| compound | space group | system | theory | remark | result |
|---|---|---|---|---|---|
| PbTaO3 | Pm-3m | - | MS0 | - | near-Fermi-level density of states (DOS, window half-width ≈ 0.4 eV) 0.392 states/eV per atom |
| SrCaFeGeO6 | P42/mmc | - | PBEsol+SOC | - | near-Fermi-level density of states (DOS, window half-width ≈ 0.4 eV) 0.282 states/eV per atom; maximum local spin moment 2.984 μB; max. abs. orbital moment on a single atom 0.026 μB; energy relative to the F-43m ordering -10.84 meV/atom |
| Bi4S3 | R-3m | - | rev-vdW-DF2 | - | near-Fermi-level density of states (DOS, window half-width ≈ 0.4 eV) 0.174 states/eV per atom |
| Sn3Sb2Se6 | P-31m | +0.75% shear strain between [11-20] and [0001] | LDA | - | near-Fermi-level density of states (DOS, window half-width ≈ 0.4 eV) 0.146 states/eV per atom |
| Pd5Al | Pmmn | - | revTPSS | - | near-Fermi-level density of states (DOS, window half-width ≈ 0.4 eV) 0.856 states/eV per atom |
| TiNbAl6 | Cmme | external pressure of 8 GPa | optPBE-vdW | - | near-Fermi-level density of states (DOS, window half-width ≈ 0.4 eV) 0.306 states/eV per atom |
| MnRu8Pt2Pd | Amm2 | - | r2SCAN+rVV10 | not the ground state | near-Fermi-level density of states (DOS, window half-width ≈ 0.4 eV) 1.019 states/eV per atom; near-EF spin polarization -0.43 %; maximum local spin moment 3.775 μB |
| HfIr6Ge6 | P6/mmm | - | GGA-PBEsol | - | near-Fermi-level density of states (DOS, window half-width ≈ 0.4 eV) 0.288 states/eV per atom |
| HfCoSi | Pnma | -2.4% biaxial strain in the (001) plane | r²SCAN | - | near-Fermi-level density of states (DOS, window half-width ≈ 0.4 eV) 0.643 states/eV per atom; energy relative to the unstrained structure 17.42 meV/atom; mean biaxial stress (tension positive) -8.306 GPa |
| La4PS7 | P-4m2 | - | HSE | - | near-Fermi-level density of states (DOS, window half-width ≈ 0.4 eV) 0.140 states/eV per atom |
| Ba3MnBi2O9 | P-3m1 | - | GGA-PBEsol | - | near-Fermi-level density of states (DOS, window half-width ≈ 0.4 eV) 0.117 states/eV per atom; near-EF spin polarization 21.95 %; Hill-averaged shear modulus GH 73.28 GPa; Young's modulus E in the Hill approximation 186.1 GPa; elastic stiffness constant C11 229.4 GPa; elastic stiffness constant C12 86.89 GPa |
| Ti8Co3Ag | P4/mmm | - | r²SCAN | - | near-Fermi-level density of states (DOS, window half-width ≈ 0.4 eV) 0.740 states/eV per atom; near-EF spin polarization 4.77 %; maximum local spin moment 1.233 μB |
| W6AgSe8 | R-3 | - | LAK | - | near-Fermi-level density of states (DOS, window half-width ≈ 0.4 eV) 0.508 states/eV per atom |
| NTe | Cmcm | initial space group P21/c | rev-vdW-DF2 | - | near-Fermi-level density of states (DOS, window half-width ≈ 0.4 eV) 0.240 states/eV per atom; Hill-averaged shear modulus GH 19.62 GPa; Young's modulus E in the Hill approximation 50.41 GPa; structural energy difference relative to the Cmcm form 0.47 meV/atom; Poisson's ratio (Hill) 0.285 |
| LuSe5 | Cmcm | external pressure of 4.5 GPa | r2SCAN+D3(BJ) | - | near-Fermi-level density of states (DOS, window half-width ≈ 0.4 eV) 0.402 states/eV per atom |
| Ba4CuAgAu2O8 | I4/mmm | - | GGA-PBEsol | - | near-Fermi-level density of states (DOS, window half-width ≈ 0.4 eV) 0.672 states/eV per atom |